At the ωB97M-V without VV10//ωB97X-D3(BJ) level, gaseous GeMe2(CF3) (name: dimethyl(trifluoromethyl)germanium) (remark: not checked against measurements) shows a mean static electronic polarizability ⟨α⟩ of 11.1 Å³.

At the ωB97M-V without VV10//ωB97X-D3(BJ) level, gaseous Sr(OH)2 (name: dihydroxostrontium) (remark: not checked against measurements) shows a mean static electronic polarizability ⟨α⟩ of 5.93 Å³.

According to ωB97M-V without VV10//ωB97X-D3(BJ), gaseous W(tBu)Cl5 (name: (tert-butyl)pentachlorotungsten) (remark: not checked against measurements) has a mean static electronic polarizability ⟨α⟩ of 26.3 Å³.

At the ωB97M-V without VV10//ωB97X-D3(BJ) level, gaseous SnCl(NMe2) (name: chloro(dimethylamido)tin) (remark: not checked against measurements) shows a mean static electronic polarizability ⟨α⟩ of 13.9 Å³.

At the ωB97M-V without VV10//ωB97X-D3(BJ) level, gaseous ReF2 (name: rhenium difluoride) (remark: not checked against measurements) shows a mean static electronic polarizability ⟨α⟩ of 5.77 Å³.

At the ωB97M-V without VV10//ωB97X-D3(BJ) level, gaseous TaF4(OiPr) (name: tetrafluoro(isopropoxo)tantalum) (remark: not checked against measurements) shows a mean static electronic polarizability ⟨α⟩ of 12.2 Å³.

At the ωB97M-V without VV10//ωB97X-D3(BJ) level, gaseous AsH2(NEtMe) (name: (ethylmethylamino)arsine) (remark: not checked against measurements) shows a mean static electronic polarizability ⟨α⟩ of 11.9 Å³.

According to ωB97M-V without VV10//ωB97X-D3(BJ), gaseous IrCp(CO)(PMe3) (name: carbonyl(cyclopentadienyl)(trimethylphosphine)iridium) (remark: not checked against measurements) has a mean static electronic polarizability ⟨α⟩ of 24.7 Å³.

At the ωB97M-V without VV10//ωB97X-D3(BJ) level, gaseous MgEt2 (name: diethylmagnesium) (remark: not checked against measurements) shows a mean static electronic polarizability ⟨α⟩ of 12.2 Å³.

At the ωB97M-V without VV10//ωB97X-D3(BJ) level, gaseous GeMe(CF3) (name: methyl(trifluoromethyl)germanium) (remark: not checked against measurements) shows a mean static electronic polarizability ⟨α⟩ of 9.17 Å³.

According to ωB97M-V without VV10//ωB97X-D3(BJ), gaseous IrMe(CO)4 (name: tetracarbonyl(methyl)iridium) (remark: not checked against measurements) has a mean static electronic polarizability ⟨α⟩ of 16.6 Å³.

At the ωB97M-V without VV10//ωB97X-D3(BJ) level, gaseous LiCl (name: lithium chloride) (remark: not checked against measurements) shows a mean static electronic polarizability ⟨α⟩ of 4.05 Å³.

According to ωB97M-V without VV10//ωB97X-D3(BJ), gaseous SiMe3(OtBu) (name: (tert-butoxy)trimethylsilane) (remark: not checked against measurements) has a mean static electronic polarizability ⟨α⟩ of 17.3 Å³.

According to ωB97M-V without VV10//ωB97X-D3(BJ), gaseous SnH3Ph (name: trihydrido(phenyl)tin) (remark: not checked against measurements) has a mean static electronic polarizability ⟨α⟩ of 16.6 Å³.

At the ωB97M-V without VV10//ωB97X-D3(BJ) level, gaseous SnH3(SiMe3) (name: trihydrido(trimethylsilyl)tin) (remark: not checked against measurements) shows a mean static electronic polarizability ⟨α⟩ of 16.6 Å³.

At the ωB97M-V without VV10//ωB97X-D3(BJ) level, gaseous SnF3(NH2) (name: amidotrifluorotin) (remark: not checked against measurements) shows a mean static electronic polarizability ⟨α⟩ of 6.39 Å³.

At the ωB97M-V without VV10//ωB97X-D3(BJ) level, gaseous PtMe3(OH) (name: hydroxotrimethylplatinum) (remark: not checked against measurements) shows a mean static electronic polarizability ⟨α⟩ of 12.7 Å³.

According to ωB97M-V without VV10//ωB97X-D3(BJ), gaseous NMe2 (name: dimethylaminyl radical) (remark: not checked against measurements) has a mean static electronic polarizability ⟨α⟩ of 5.52 Å³.

At the ωB97M-V without VV10//ωB97X-D3(BJ) level, gaseous Ti(OEt)3 (name: triethoxotitanium) (remark: not checked against measurements) shows a mean static electronic polarizability ⟨α⟩ of 19.4 Å³.

At the ωB97M-V without VV10//ωB97X-D3(BJ) level, gaseous Sc(SiH3)3 (name: tris(silyl)scandium) (remark: not checked against measurements) shows a mean static electronic polarizability ⟨α⟩ of 22.4 Å³.

According to ωB97M-V without VV10//ωB97X-D3(BJ), gaseous Nb(NtBu)(OH) (name: (tert-butylimido)(hydroxo)niobium) (remark: not checked against measurements; a ground state's spin is unsure) has a mean static electronic polarizability ⟨α⟩ of 19.3 Å³.

According to ωB97M-V without VV10//ωB97X-D3(BJ), gaseous Rh(CO)(PH3) (name: carbonyl(phosphine)rhodium) (remark: not checked against measurements) has a mean static electronic polarizability ⟨α⟩ of 13.2 Å³.

According to ωB97M-V without VV10//ωB97X-D3(BJ), gaseous SbMe (name: methylantimony) (remark: not checked against measurements) has a mean static electronic polarizability ⟨α⟩ of 8.83 Å³.

At the ωB97M-V without VV10//ωB97X-D3(BJ) level, gaseous SiH(OH)2 (name: hydridodihydroxosilicon) (remark: not checked against measurements) shows a mean static electronic polarizability ⟨α⟩ of 6.00 Å³.